Computed values

r²SCAN+rVV10 gives tin monoxide(110) (Cmce) (outermost layer O, subsurface Sn, pattern: 2 of 2 that end so) a surface energy of 0.30 J/m².
DD-RSH-CAM gives Li on Mg's site in forsterite (Mg2SiO4) (Pnma) (site 4a at 0 0 0) (remark: further charges may be stable) a transition level above valence band (0/-1) of 2.76 eV and a transition level below conduction band (0/-1) of 6.35 eV.
r²SCAN+rVV10 with HSE06 band edges predicts that interstitial Cd in HgCd3Te4 (P-43m) (in the growth that favours it most) has a formation energy with Fermi level at valence band top (charge +2) of 0.00 eV, a formation energy with Fermi level at valence band top (charge +1) of 1.10 eV and a formation energy with Fermi level at valence band top (charge 0) of 2.21 eV.
DFT-r2SCAN predicts that the (10-10) surface of Mg15Si (P-6m2) (ending in 4 Mg over 4 Mg and 4 Mg) has a work function of 3.63 eV.
DFT-r2SCAN gives the (100) surface of SmSF (P4/nmm) (ending in half a plane of SmSF over SmSF) a surface energy of 1.04 J/m².
DFT-r2SCAN gives a self-trapped hole polaron in Ti3Zn2O8 (P4332) a trapping energy of 0.45 eV, a level above valence band of 1.60 eV, a distortion energy of 1.15 eV and a hopping barrier of 0.25 eV.
r²SCAN with HSE06 band edges gives substitutional Cl on the O site in BeCd2O3 (Cmc21) (site 8b at 0.14 0.19 0.55) (remark: further charges may be stable) a transition level above valence band (+1/0) of 2.12 eV and a transition level below conduction band (+1/0) of 0.03 eV.
DD-RSH-CAM gives a missing O atom in AuSeO3Cl (P-1) (site 2i at 0.34 0.65 0.05) (remark: further charges may be stable) a transition level above valence band (+2/0) of 1.15 eV and a transition level below conduction band (+2/0) of 2.79 eV.